Computed values

Formula  Symmetry  Case  Theory  Remark  Result
otherwise Br-covered Si(001)-2×1  -  reaction Ge2H6(g) → GeH3* + GeH3* (dissociative adsorption) at the two atoms of one dimer (bare Si and bare Si), 2.36 nm² cell  rev-vdW-DF2//r2SCAN+rVV10  r2SCAN+rVV10 missed its lab check on barriers; a lower path may exist  activation barrier (from the adsorbed state) 0.64 eV; transition-state energy (relative to the separated reactants) -0.08 eV; reverse barrier 2.17 eV; overall barrier (largest rise from any state to a later one) 0.64 eV
Re2Al  I4/mmm  Re-rich by 0.2 at.%  r2SCAN + transition-state theory with r2SCAN vibrations  this method missed its lab check on diffusion in compounds; a lower path may exist  Arrhenius activation energy at 300 °C of the net-transport (not tracer) diffusivity of whole formula units (in the basal plane) 5.20 eV; log10 of the net-transport (not tracer) diffusivity of whole formula units in cm²/s at 100 °C (in the basal plane) -72.4; log10 of the net-transport (not tracer) diffusivity of whole formula units in cm²/s at 300 °C (in the basal plane) -47.9; log10 of the net-transport (not tracer) diffusivity of whole formula units in cm²/s at 400 °C (in the basal plane) -41.1; prefactor of the net-transport (not tracer) diffusivity of whole formula units (in the basal plane) 0.007 cm²/s; activation volume of the net-transport (not tracer) diffusivity of whole formula units (in the basal plane) 1.22 atomic volumes
Zn-Si co-doped wurtzite GaN with 16.7% Zn and 16.7% Si on the cation sites  -  0 GPa, one Ga32Zn8Si8N48 quasirandom supercell, spatially uniform +P to −P switching through P6_3/mmc  DFT (PBEsol)  the same calculation in r2SCAN+rVV10 missed its lab check; real films switch at far lower fields  intrinsic coercive field from the path's steepest slope (forward) 41.9 MV/cm; intrinsic coercive field from the path's steepest slope (backward) 42.5 MV/cm
polar o-phase (Pca21) Hf0.5Zr0.5O2 (101) film with 8 layers of metal ions and vacuum on both sides  -  polar direction c, Hf/Zr/Hf/Zr plane sequence, each surface loses 1 O and gains as many NH per 37 Å² cell  PBEsol on r2SCAN+rVV10 geometries  not checked against measurements; includes the effect of the field from its faces' net charge  excess energy per surface area (mean of both faces, relative to the crystal and free NH3 and H2O at 0 K) 2.206 J/m²; energy relative to the bulk monoclinic (P21/c) phase and free NH3 and H2O at 0 K 688.5 meV per cation; energy change from the bare film (per O replaced by NH, taking up NH3 and giving off H2O, negative if favorable) 0.859 eV
a-SiO2 slab with 4.1 surface OH per nm²  -  reaction O-H* + AlMe2(OiPr) → O-AlMe(OiPr)* + CH4 (AlMe2(OiPr) = isopropoxodimethylaluminium), supercell area of 1.45 nm²  r2SCAN+rVV10  one patch of a glass that a learned potential made; the slab has a lower form  Bader charge of the reacting Al atom at the transition state 2.48 e; Bader charge of the reacting C atom at the transition state -0.73 e
glassy Ga2O3  -  O atom (bonded to 3 Ga; 2.64 Å from the defect) at an O vacancy holding one H (charge +1; as H on metal; the missing O was bonded to 3 Ga; nearest metals Ga at 1.8 Å, Ga at 2.0 Å, Ga at 2.9 Å, Ga at 3.0 Å and Ga at 3.4 Å)  HSE06 on r2SCAN geometries  such values missed their lab check; a learned potential made the glass  quadrupole coupling C_Q of ¹⁷O 5.03 MHz
one Au atom on free-standing pristine monolayer h-BN  -  where it lands, in a periodic sheet of 72 atoms  HSE06+rVV10 on r2SCAN+rVV10 geometries  -  highest filled level relative to the vacuum (on the atom's side) -5.37 eV; lowest empty level relative to the vacuum (on the atom's side) -3.53 eV
the gas-phase dissociative electron attachment e⁻ + NbCl3 → NbCl2⁻ + Cl  -  -  ωB97M-V//ωB97X-D3(BJ)  not checked against measurements; a ground state's spin is unsure  thermochemical threshold energy at 0 K 2.85 eV
gas-phase dissociative electron attachment e⁻ + SiEtCl2 → SiCl2⁻ + C2H5  -  -  PBE0-D3(BJ)//ωB97X-D3(BJ)  not checked against measurements  thermochemical threshold energy at 0 K 0.70 eV
gas-phase dissociation GaMe3(CO) → GaMe2(CO) + CH3  -  -  PBE0-D3(BJ)//ωB97X-D3(BJ)  not checked against measurements  bond dissociation energy at 0 K 2.70 eV
a-InGaZnO4 at a low density of 5.53 g/cm³  -  O atom (bonded to 1 In, 1 Ga and 2 Zn; 3.62 Å from the defect) at interstitial H (charge +1; as a hydroxyl; nearest metals In at 2.5 Å, Zn at 2.6 Å, In at 2.6 Å, Zn at 2.7 Å and Ga at 2.9 Å)  r2SCAN meta-GGA  such values missed their lab check; a learned potential made the glass; includes a lasting rearrangement of the glass  quadrupole coupling C_Q of ¹⁷O -2.71 MHz; field-gradient asymmetry η 0.77
monoclinic (P21/c) HfO2 with Sr on 3.12% of the cation sites and compensating vacancies on 1.56% of the O sites  -  clamped to the polar phase's (001) plane at -3% biaxial strain, in its own lowest orientation, one quasi-random Hf31SrO63 cell  HSE06 on r2SCAN+rVV10 geometries  not checked against measurements  highest filled level relative to the polar Pca21 film's (aligned at the anions) -0.09 eV; lowest empty level relative to the polar Pca21 film's (aligned at the anions) 0.02 eV
gas-phase reaction Hf(CH3)2Cp2 + SiH3OH → Hf(OSiH3)(CH3)2Cp + CpH  -  second reactant: a molecular model of a lone silanol, in its smallest model; surface modeled: silica  ωB97M-V//ωB97X-D3(BJ)  -  Eckart tunneling factor at the highest transition state (100 °C) 3; Eckart tunneling factor at the highest transition state (200 °C) 1.9; Eckart tunneling factor at the highest transition state (300 °C) 1.5; Eckart tunneling factor at the highest transition state (400 °C) 1.4
Cu2O(100) with 5.6 bridging OH/nm² (model of native copper oxide)  -  MoCl5 adsorbed on a full inhibitor layer of ethanol (bound by EtOH + OH* → C2H5O* + H2O; 5.6 per nm²), less one molecule per cell,, supercell area of 1.43 nm²  transition-state theory on HSE06-D3(BJ)//r2SCAN+rVV10  not checked against measurements; with estimated vibrations  Arrhenius activation energy of molecular desorption (400 °C) 1.74 eV; log10 of the rate constant of molecular desorption in s⁻¹ (250 °C) 0.6; log10 of the rate constant of molecular desorption in s⁻¹ (400 °C) 4.4; log10 of the rate constant of molecular desorption in s⁻¹ (550 °C) 6.8
gas-phase reaction SiH3N(C(CH3)(NCH3))(CH3) → SiHN(C(CH3)(NCH3))(CH3) + H2  -  -  RPBE//PBE0-D3(BJ)  the same calculation in ωB97M-V missed its lab check on main-group barriers  activation enthalpy at 298 K (one step) 200.8 kJ/mol
koutekite (Cu5As2)  -  r2SCAN-relaxed structure, c < a < b  HSE06 + Boltzmann transport with a constant mean free path  the same calculation in r2SCAN missed its lab check  ordinary weak-field Hall coefficient at 295 K (negative if electron-like) (field along a) 0.698 ×10⁻¹⁰ m³/C; ordinary weak-field Hall coefficient at 295 K (negative if electron-like) (field along b) 1.13 ×10⁻¹⁰ m³/C; ordinary weak-field Hall coefficient at 295 K (negative if electron-like) (field along c) 1.54 ×10⁻¹⁰ m³/C; ordinary weak-field Hall coefficient at 295 K (negative if electron-like) (averaged over directions) 1.12 ×10⁻¹⁰ m³/C